Simulation summary

vdW-DF3-opt1 gives Rh12Zr3Sc in P4/mmm a density of states within about 0.4 eV of the Fermi level of 0.929 states/eV per atom.

DFT-PBEsol predicts that a neutral Ti vacancy (site 2 of 2) in NaLaTi2O6 in R3 (40-atom cell, from the pure elements) has a formation energy of 15.14 eV.

optB88-vdW gives the Ru_Ir defect (next to 6 Ir, 4 Mg and 4 Zr) in Ir3Zr2Mg in P4/mmm (1 in 12) (remark: doubtful: it includes the strain energy of another functional's geometry) a substitution energy of 0.49 eV.

PET-OMAD-S (machine-learned potential) predicts that the (100) facet of Ga2Y2Mg in P4/mbm (14.6 Å film) has a surface energy of 1.26 J/m².

hybrid DFT (HSE06) gives the (110) facet of Al2CS in I-42d (5.3 Å film) a surface energy of 1.63 J/m².

SOGGA predicts that a two-dimensional crystal of PtSnHfSe6 in R3 (2 layers) has a hole mass (harmonic mean over directions) of 0.303 m_e.

r2SCAN+rVV10 gives a two-dimensional crystal of CrLiBr4 in P2/m (1 layer) a mean distance to the nearest neighbour of 2.530 Å, a height between the outermost atoms of 2.901 Å, a lattice constant a of 3.692 Å and a lattice constant b of 6.537 Å.

WC gives the (11-20) facet of PtBa2 in R-3m (6.8 Å film) a density of states within about 0.2 eV of the Fermi level of 0.673 states/eV per atom.